Computed values

Calculations on Ta$_{\mathrm{i}}$ in m-hafnium oxide (charge -2, spin 1/2, about C1 symmetry, nucleus: Hf with 7 O at 2.09 to 2.26 Å, 2.86 Å from the atom with the most spin) with DD-PBE0 on HSE06 geometries (remark: this charge is never the stable one) yield a net spin on the atom (in its Voronoi cell) of 0.070 electrons.
Calculations on the O$_{\mathrm{i}}$-Pt$_{\mathrm{Si}}$ associate in c-silicon (charge -1, spin 1/2, about Cs symmetry, nucleus: Si with 4 Si at 2.35 to 2.37 Å, 3.81 Å from the atom with the most spin, mean of 2 alike) with DD-PBE0 on HSE06 geometries (remark: sensitive to the k-mesh) yield a net spin on the atom (in its Voronoi cell) of 0.041 electrons.
With DD-PBE0 on HSE06 geometries, we obtain for the Vac$_{\mathrm{Si}}$-P$_{\mathrm{Ge}}$ associate in zinc blende Si$_{0.5}$Ge$_{0.5}$ (an ordered alloy, charge 0, spin 1/2, about Cs symmetry, nucleus: P with 3 Si at 2.30 Å, part of the defect, 3.86 Å from the atom with the most spin) a net spin on the atom (in its Voronoi cell) of 0.010 electrons.
Calculations on Fe$_{\mathrm{Si}}$ in β-silicon nitride (charge -1, spin 5/2, about Cs symmetry, nucleus: Si with 4 N at 1.68 to 1.74 Å, 3.07 Å from the atom with the most spin) with DD-PBE0 on HSE06 geometries yield a net spin on the atom (in its Voronoi cell) of 0.013 electrons.
With r²SCAN on HSE06 geometries, we obtain for interstitial Ta in 4H-SiC (P63mc) (4H polytype, charge 0, spin 1/2, about C3v symmetry, nucleus: Si with 4 C at 1.78 to 2.01 Å and 1 Ta at 2.25 Å, 2.25 Å from the atom with the most spin, mean of 3 alike) a net spin on the atom (in its Voronoi cell) of 0.022 electrons.
Calculations on the F$_{\mathrm{i}}$-F$_{\mathrm{i}}$ associate in alpha-quartz silica (charge -1, spin 1/2, about C1 symmetry, nucleus: Si with 4 O at 1.60 to 1.63 Å, 3.44 Å from the atom with the most spin) with DD-PBE0 on HSE06 geometries (remark: this charge is never the stable one; HSE06, which gave the structure, may spread the hole too far) yield a net spin on the atom (in its Voronoi cell) of 0.002 electrons.